Computed values

formula	symmetry	functional	result
Be16GeSi15As32	I-4, no. 82	r2SCANh	calculated band gap including spin-orbit coupling 1.69 eV; ρ 4.17 g/cm3; energy relative to the most stable decomposition products 0 meV per atom
Ca18Ga17AlSe18S27	P3m1, no. 156	DFT-HSE06	calculated band gap including spin-orbit coupling 1.89 eV
Sr11CaLu24O48	Imm2, no. 44	DFT-HSE06	calculated band gap including spin-orbit coupling 4.69 eV
Zn11SnMo12O48	C2	r2SCANh	calculated band gap including spin-orbit coupling 1.04 eV; ρ 5.84 g/cm3; energy relative to the most stable decomposition products 18 meV per atom
CaMg7Hg8O16	C2/m, no. 12	B3LYP	calculated band gap including spin-orbit coupling 3.69 eV; ρ 7.50 g/cm3; energy relative to the most stable decomposition products 22 meV per atom
Cu16AsP15N32	I-4	r2SCANh	calculated band gap including spin-orbit coupling 2.99 eV; ρ 5.41 g/cm3; energy relative to the most stable decomposition products 27 meV per atom
MgCd3(CO3)4	R-3, no. 148	DFT-HSE06	calculated band gap including spin-orbit coupling 5.10 eV
Y3Cu4W8SbO32	C2, no. 5	DFT-HSE06	calculated band gap including spin-orbit coupling 2.29 eV; ρ 7.29 g/cm3; energy relative to the most stable decomposition products 60 meV per atom
Pb8Zr4Ti3SnO24	I4mm, no. 107	r2SCANh	calculated band gap including spin-orbit coupling 3.16 eV; ρ 8.13 g/cm3; energy relative to the most stable decomposition products 41 meV per atom
Mg8Cd7SnTe4Se12	P1	HSEsol	calculated band gap including spin-orbit coupling 1.44 eV; ρ 4.64 g/cm3; energy relative to the most stable decomposition products 78 meV per atom
Ca7SnGe16O40	Cm, no. 8	r2SCANh	calculated band gap including spin-orbit coupling 2.32 eV; ρ 5.27 g/cm3; energy relative to the most stable decomposition products 26 meV per atom
KBi5Nb4O18	Cm, no. 8	DFT-HSE06	calculated band gap including spin-orbit coupling 3.90 eV; ρ 7.32 g/cm3; energy relative to the most stable decomposition products 5 meV per atom
Sr8Ta15PO48	P1	r2SCANh	calculated band gap including spin-orbit coupling 4.36 eV; ρ 7.56 g/cm3; energy relative to the most stable decomposition products 45 meV per atom
Ag7CuGa8Se8S8	P1, no. 1	r2SCANh	calculated band gap including spin-orbit coupling 1.74 eV; ρ 5.19 g/cm3; energy relative to the most stable decomposition products 13 meV per atom
InGa3Al8P12	P1	B3LYP	calculated band gap including spin-orbit coupling 2.95 eV; ρ 2.94 g/cm3; energy relative to the most stable decomposition products 8 meV per atom
Mg7Al16SnGe8N32	I-42m, no. 121	r2SCANh	calculated band gap including spin-orbit coupling 1.06 eV; ρ 4.07 g/cm3; energy relative to the most stable decomposition products 99 meV per atom
Sr4Mg4HgCo3(PO4)8	P1, no. 1	r2SCAN+U	calculated band gap including spin-orbit coupling 3.59 eV
Sr15MgSc32O64	Fmm2, no. 42	DFT-HSE06	calculated band gap including spin-orbit coupling 4.49 eV
SnSi29N40	Pm, no. 6	DFT-HSE06	calculated band gap including spin-orbit coupling 5.42 eV
Li15TlTa16O48	P-1, no. 2	r2SCANh	calculated band gap including spin-orbit coupling 2.97 eV; ρ 7.19 g/cm3; energy relative to the most stable decomposition products 134 meV per atom
PbZr7O16	P1, no. 1	DFT-HSE06	calculated band gap including spin-orbit coupling 3.84 eV
TlAl15As16S48	Cm	DFT-HSE06	calculated band gap including spin-orbit coupling 1.73 eV
Sc18Mo2TeO36	P-3, no. 147	r2SCANh	calculated band gap including spin-orbit coupling 3.68 eV; ρ 4.41 g/cm3; energy relative to the most stable decomposition products 8 meV per atom
Sr7CaTa32O88	P312, no. 149	DFT-HSE06	calculated band gap including spin-orbit coupling 4.89 eV